crystal & space group & case & measured & method & remark & result \\
\hline
B2 TiCo & - & titanium-site gold, substituted fraction x = 1/16 & - & PBEsol & - & substitution energy 0.1 eV \\
TaNi6Ga & P-6m2 & neutral O interstitial, 24-atom cell & - & optB88-vdW & - & density of states within about 0.4 eV of the Fermi level 0.576 states/eV per atom \\
tetragonal PbCl2F & I4/mmm & - & - & r2SCAN & - & formation energy -1.4 eV/atom \\
monoclinic Nb-W compound Nb4W3(010) surface & Cm & t_film = 8.0 Å & - & r2SCAN & - & density of states within about 0.2 eV of the Fermi level 0.923 states/eV per atom \\
rhombohedral potassium praseodymium sulfide KPrS2 & R-3m & - & a = 4.185, c = 21.75 Å (α-NaFeO2 type, X-ray diffraction) & PBEsol & - & lattice constant a 4.138 Å; lattice constant c 21.68 Å; density 3.782 g/cm³; mean distance to the nearest neighbour 2.910 Å; shortest distance between two atoms 2.814 Å \\
trigonal TaSn3S2Se6 & P3m1 & - & - & rVV10 & - & density of states within about 0.4 eV of the Fermi level 0.266 states/eV per atom \\
orthorhombic Ba-Mg-In compound Ba6Mg2In(010) surface & Fmmm & t_film = 14.9 Å & - & HSE06 & - & density of states within about 0.2 eV of the Fermi level 0.782 states/eV per atom \\
2H-molybdenum diselenide & - & - & band gap = 1.1 eV (n-type) & B3LYP & - & computed widest gap near the Fermi level 1.772 eV; computed gap between filled and empty levels 1.772 eV \\
orthorhombic Ba-Sr-Pd compound BaSr2Pd & Cmcm & - & - & HSE06 & - & computed band gap 0.0 eV \\
monoclinic In5GaP4As2 & Cm & - & - & r2SCAN & - & electron effective mass 0.06 m_e \\
tetragonal ordered TiIn0.8Al0.2(101) surface & P4/mmm & t_film = 8.7 Å & - & PET-OMAD-S (machine-learned potential) & - & surface energy 1.7 J/m2 \\
hexagonal chromium palladium arsenide CrPdAs & P-62m & - & - & HSE06 & - & density of states within about 0.4 eV of the Fermi level 0.173 states/eV per atom; spin polarisation near the Fermi level 13.64 %; largest spin moment on one atom 3.417 μB \\
Cd3Zn2Te5 & I-4m2 & (100) surface, 8.9 Å film & - & PET-MAD-S 1.6 (machine-learned potential) & - & surface energy 0.3 J/m2 \\
cubic ordered Hf0.5Zr0.5Zn2 & F-43m & neutral zinc vacancy, 24-atom cell, chemical potentials of the pure elements & - & mBEEF & doubtful: it includes the strain energy of another functional's geometry & formation energy 1.8 eV \\
ilmenite-type zinc metatitanate & R-3 & titanium-site molybdenum, substituted fraction x = 1/8 & - & HSE06 & doubtful: it includes the strain energy of another functional's geometry & substitution energy 4.8 eV \\
tetragonal scandium manganese iron carbide ScMnFe2C & P4/mmm & - & - & PBEsol & - & lattice constant a 3.806 Å; lattice constant c 3.795 Å \\